Simulation summary

SnCu₄Au [F-43m, #216]; HSEsol; bulk modulus 130 GPa
CsRbH2 [R3m]; hybrid DFT (HSE06); Debye temperature from elastic constants 159.8 K
V2Co3 [Immm], at 12 GPa; DFT (r2SCAN); average volume per atom 10.7 A^3/atom
Mg2ScCu [P4mm]; r2SCAN+SOC; DOS within ~0.2 eV of EF 0.501 states/eV per atom
Mn₈B₃C [P422, #89]; DFT (r2SCAN); crystallographic density Dx 7.908 g/cm³; mean distance to the closest neighbouring atom 2.094 Å; lattice parameter along the a axis 4.989 Å; c 4.083 Å; mean interatomic distance between boron and its 10 nearest neighbouring atoms 2.121 Å; mean interatomic distance between carbon and its 10 nearest neighbouring atoms 2.104 Å
AgLi2LaP2 [P-3m1]; PET-OMat-S+D3(BJ) (machine-learned potential); bulk modulus 73 GPa
AlGa₂Ta [I4/mmm, #139]; hybrid DFT (HSE06); average volume per atom 15.6 A^3/atom
GeSc₂Se₄ [R3m, #160]; rVV10; DOS within ~0.2 eV of EF 0.138 states/eV per atom
Cs2ZnCl2Br2 [I4/mmm]; PET-OMAD-S (machine-learned potential) (remark: without LO-TO splitting); ω_max(Γ) 181 cm⁻¹
CdZn₂S₂Se [P3m1, #156]; hybrid DFT (HSE06) (remark: doubtful); calculated band-gap energy 0.26 eV
SrLa2SnO6 [R-3], -4.5% uniaxial strain along [11-20], other dimensions held; DFT-PBEsol; frequency of the lowest Γ-point optical mode (negative values denote imaginary frequencies) 100.3 cm⁻¹; mean clamped-ion dielectric constant 4.415; directionally averaged long-wavelength refractive index 2.101
AlYLi₂SeS₃ [Pm, #6]; AM05; average volume per atom 18.6 A^3/atom
Zr₄CSb₂P [P-3m1, #164]; DFT (LDA); DOS within ~0.2 eV of EF 0.537 states/eV per atom
HgCd₃Te₄ [R3m, #160], P = 0.5 GPa; mTASK; calculated direct band gap 1.014 eV [lab value: Cd0.75Hg0.25Te (alloy, F-43m): optical gap 1.03 eV (film, electrodeposited, annealed at 300 C, optical absorption)]
K₆B₂Sb₂AsP [P1, #1]; SevenNet-l3i5 (machine-learned potential); transverse elastic wave velocity in the polycrystal 1.326 km s⁻¹; Debye temperature from elastic constants 137.5 K
MgBe₃SeTe₃ [R3m, #160], under uniaxial strain of -1.6% in the [0001] direction; hybrid DFT (HSE06); calculated direct band gap 2.519 eV; E(ε) − E(0) 2.213 meV/atom; uniaxial stress σ (positive in tension) -1.888 GPa
Hf2Ti2C3 [I4/mmm]; DFT (r2SCAN); formation energy -0.89 eV/atom
FeK₂GeTe₄ [I-42m, #121], under uniaxial strain of -1% in the [001] direction; DFT-PBEsol; calculated band-gap energy 0.00 eV
CdPb₄S₅ [I4, #79]; DFT-PBEsol; mh* (harmonic average over directions) 0.319 mₑ; GH 26.77 GPa; isotropic Young's modulus in the Voigt–Reuss–Hill (VRH) scheme 69.44 GPa; single-crystal elastic constant C11 118.8 GPa; single-crystal elastic constant C12 43.50 GPa
SiGe3O8 [P-4], +2.4% biaxial strain in the (001) plane; r2SCAN50; calculated band-gap energy 10.06 eV
Cu₂LiTlBr₄ [I222, #23]; HSEsol; transverse elastic wave velocity in the polycrystal 1.064 km s⁻¹; Debye temperature from elastic constants 118.2 K
MgMoN2 [P63/mmc], -1% uniaxial strain along [0001]; AM05; E(ε) − E(0) 1.664 meV/atom; uniaxial stress σ (positive in tension) -5.244 GPa
cadmium aluminum sulfide [R-3m, #166]; vdW-DF3-opt2; frequency of the lowest Γ-point optical mode (negative values denote imaginary frequencies) 44.94 cm⁻¹
hcp metallic lithium; DFT (LDA); DOS within ~0.4 eV of EF 0.467 states/eV per atom